{"compound": "rutile (titanium(IV) oxide)", "system": "complex formed by a substitutional F impurity at the O site and a substitutional F impurity at the O site, charge 0, spin 1, about C2 symmetry, nucleus: Ti with 6 O at 1.91 to 2.00 Å, 3.56 Å from the atom with the most spin, mean of 2 alike", "method": "DD-PBE0 on HSE06 geometries", "remark": "hardly checked against measurements for such a metal; much of the isotropic part may be the PAW potential's error; the orbital term is left out, and may be large", "isotropic part of the ⁴⁷Ti hyperfine tensor [MHz]": -1.12}